First-principles data

With rev-vdW-DF2//r²SCAN+rVV10, we obtain for HfCl4 adsorbed on a full inhibitor layer of benzotriazole (bound by benzotriazole + NH2* → C6H4N3* + NH3; 3.4 per nm²) on non-crystalline Si₃N₄ with 4.3 surface NH₂ and 4.3 surface NH per square nanometer (1.16 nm² cell) (remark: not checked against measurements; one patch of a glass that a learned potential made; the slab has a lower form) an adsorption energy for molecular (undissociated) adsorption, negative if favorable of -0.51 eV.

With rev-vdW-DF2//r²SCAN+rVV10, we obtain for TaCl5 adsorbed on amorphous SiO₂ with 4.1 OH/nm² (1.45 nm² cell) (remark: not checked against measurements; one patch of a glass that a learned potential made; the slab has a lower form) an adsorption energy for molecular (undissociated) adsorption, negative if favorable of -1.00 eV.

With optB88-vdW//r²SCAN+rVV10, we obtain for dichlorobis(cyclopentadienyl)hafnium adsorbed on a-MoO₃ with 4.1 OH/nm² (Mo native oxide model) (1.46 nm² cell) (remark: not checked against measurements; one patch of a glass that a learned potential made) an adsorption energy for molecular (undissociated) adsorption, negative if favorable of -1.17 eV.

With RPBE//r²SCAN+rVV10, we obtain for diethyl sulfide adsorbed on bare Ru(0001) (1.01 nm² cell) (remark: not checked against measurements) an adsorption energy for molecular (undissociated) adsorption, negative if favorable of -0.81 eV.